Computed values

Within GGA-PBEsol, the (110) surface of Ni4Zn (I4/m) (7.8 Å film) is found to have a density of states within about 0.2 eV of the Fermi level of 1.545 states/eV per atom, a spin polarisation near the Fermi level of -66.85 % and a largest spin moment on one atom of 0.489 μB.
Within r²SCAN, a C$_{2}$Y$_{3}$(11$\bar{2}$0) slab (R$\bar{3}$m) (thickness t = 3.6 Å) is found to have a density of states within about 0.2 eV of the Fermi level of 0.562 states/eV per atom.
Within r²SCAN, a NTi$_{3}$(10$\bar{1}$0) slab (R$\bar{3}$c) (thickness t = 4.4 Å) is found to have a density of states within about 0.2 eV of the Fermi level of 0.833 states/eV per atom.
A slab cut parallel to the (110) plane of In$_{2}$Pd$_{3}$Sb (≈12-Å-thick layer with the outermost In substituted by Tl, indices in the ordered crystal's lattice basis) was studied in GGA-PBEsol, where its density of states within about 0.2 eV of the Fermi level equals 0.466 states/eV per atom.
an AuCa$_{4}$N$_{2}$Sn(010) slab (Amm2) (thickness t = 3.5 Å) was studied in r2SCAN+SOC (remark: doubtful: the cells may differ in a second way, such as a distortion that only some of them made, so their differences needn't come from the stated change), where its density of states within about 0.2 eV of the Fermi level equals 0.472 states/eV per atom.
The (10-11) surface of hcp Ni (P63/mmc) (3.7 Å film) was studied in PBEsol+SOC, where its density of states within about 0.2 eV of the Fermi level equals 2.077 states/eV per atom, its largest spin moment on one atom equals 0.767 μB and its largest orbital moment on one atom, in size equals 0.094 μB.
Within HSE, a Hf$_{4}$MoPd(110) slab (P4/mmm) (thickness t = 4.7 Å) (remark: doubtful) is found to have a density of states within about 0.2 eV of the Fermi level of 0.709 states/eV per atom.
Within r2SCAN+D3(BJ)-ATM, an Ag$_{5}$Au$_{4}$In(100) slab (C2/m) (thickness t = 21.7 Å) (remark: doubtful) is found to have a density of states within about 0.2 eV of the Fermi level of 0.239 states/eV per atom.
a Ga$_{2}$Sc$_{3}$Zn$_{7}$(100) slab (C2/m) (thickness t = 8.5 Å) was studied in HSE, where its density of states within about 0.2 eV of the Fermi level equals 0.427 states/eV per atom.
A slab cut parallel to the (100) plane of SiTaTi (≈11-Å-thick layer with the outermost Ti substituted by Nb, indices in the ordered crystal's lattice basis) was studied in HSE, where its density of states within about 0.2 eV of the Fermi level equals 0.517 states/eV per atom.
Within r²SCAN, a BPt$_{2}$Rh(100) slab (Pmmn) (thickness t = 8.3 Å) (remark: doubtful: the cells may differ in a second way, such as a distortion that only some of them made, so their differences needn't come from the stated change) is found to have a density of states within about 0.2 eV of the Fermi level of 0.751 states/eV per atom.
Within r²SCAN, a slab cut parallel to the (100) plane of IrSn$_{4}$ (≈13 Å thick, Sn → Ga substitution at the outermost Sn sites) (remark: doubtful) is found to have a density of states within about 0.2 eV of the Fermi level of 0.518 states/eV per atom.
Within GGA-PBEsol, a Ga$_{3}$Rh$_{2}$RuSc$_{3}$(10$\bar{1}$0) slab (P$\bar{6}$2m) (thickness t = 18.9 Å) is found to have a density of states within about 0.2 eV of the Fermi level of 0.634 states/eV per atom.
Within optB86b-vdW, O$_{2}$W (Fm$\bar{3}$m) is found to have a density of states within about 0.2 eV of the Fermi level of 1.482 states/eV per atom and a mean Fermi velocity of 2.013 10⁵ m/s.
Ga$_{3}$PdSn (P2$_{1}$/m) was studied in r2SCAN+SOC, where its density of states within about 0.2 eV of the Fermi level equals 0.312 states/eV per atom.
a PdTi$_{5}$(100) slab (Cmmm) (thickness t = 6.6 Å) was studied in r2SCAN+SOC, where its density of states within about 0.2 eV of the Fermi level equals 1.619 states/eV per atom.
Within LDA, InPdU (P$\bar{6}$2m) is found to have a density of states within about 0.2 eV of the Fermi level of 2.411 states/eV per atom, a spin polarisation near the Fermi level of 77.72 % and a largest spin moment on one atom of 1.933 μB. In the lab, InPdU (P-62m) shows an ordered moment of 1.5 μB (ZrNiAl type, single crystal, for U, square-up +-++- structure below 8.5 K, neutron diffraction).
Within r2SCAN+rVV10, a Fe$_{4}$GaTi$_{5}$(101) slab (P4/mmm) (thickness t = 11.5 Å) is found to have a density of states within about 0.2 eV of the Fermi level of 0.581 states/eV per atom.
A slab cut parallel to the (100) plane of BaCoSi$_{2}$ (≈10-Å-thick layer with the outermost Ba substituted by Sr, indices in the ordered crystal's lattice basis) was studied in GGA-PBEsol, where its density of states within about 0.2 eV of the Fermi level equals 0.789 states/eV per atom.
a Ni$_{3}$PtSi$_{4}$(010) slab (P2$_{1}$/m) (thickness t = 8.5 Å) was studied in GGA-PBEsol, where its density of states within about 0.2 eV of the Fermi level equals 0.322 states/eV per atom.
Within HISS, an Al$_{3}$Ni$_{2}$Pd(101) slab (P4/mmm) (thickness t = 13.8 Å) is found to have a density of states within about 0.2 eV of the Fermi level of 0.293 states/eV per atom.
Within HSEsol+SOC, the (10-10) surface of YSc2S3 (P-3m1) (9.6 Å film) is found to have a density of states within about 0.2 eV of the Fermi level of 0.402 states/eV per atom.
Within GGA-PBEsol, an AuBi$_{2}$Ni(10$\bar{1}$0) slab (P$\bar{3}$m1) (thickness t = 3.8 Å) is found to have a density of states within about 0.2 eV of the Fermi level of 0.244 states/eV per atom.
Within rev-vdW-DF2, a slab cut parallel to the (110) plane of Al$_{3}$Zn (t$_{film}$ ≈ 8 Å, surface ∥ parent {100}_cubic) is found to have a density of states within about 0.2 eV of the Fermi level of 0.438 states/eV per atom.
Within GGA-PBEsol, a GeSc$_{3}$Te$_{2}$(010) slab (C2/c) (thickness t = 18.1 Å) is found to have a density of states within about 0.2 eV of the Fermi level of 0.467 states/eV per atom.
a TiZnZr$_{4}$(101) slab (P4/mmm) (thickness t = 6.0 Å) was studied in GGA-PBEsol, where its density of states within about 0.2 eV of the Fermi level equals 1.360 states/eV per atom.
an ordered TiIn$_{0.8}$Ga$_{0.2}$(110) slab (P4/mmm) (thickness t = 8.3 Å) was studied in vdW-DF3-opt2, where its density of states within about 0.2 eV of the Fermi level equals 1.205 states/eV per atom.
Within r2SCAN+SOC, an Au$_{2}$CuSc$_{3}$(101) slab (P4/mmm) (thickness t = 9.4 Å) is found to have a density of states within about 0.2 eV of the Fermi level of 0.762 states/eV per atom.
Within r²SCAN, a NiPt$_{6}$Zn$_{2}$(001) slab (Fmmm) (thickness t = 11.7 Å) is found to have a density of states within about 0.2 eV of the Fermi level of 0.883 states/eV per atom.
The (110) surface of YScPt2 (Fm-3m) (4.8 Å film) was studied in GGA-PBEsol (remark: doubtful), where its density of states within about 0.2 eV of the Fermi level equals 0.773 states/eV per atom.
a MoTa$_{5}$(10$\bar{1}$0) slab (P$\bar{3}$m1) (thickness t = 8.0 Å) was studied in r²SCAN, where its density of states within about 0.2 eV of the Fermi level equals 1.209 states/eV per atom.
AgPd$_{4}$Sn (C2/m) was studied in HSE, where its density of states within about 0.2 eV of the Fermi level equals 0.294 states/eV per atom.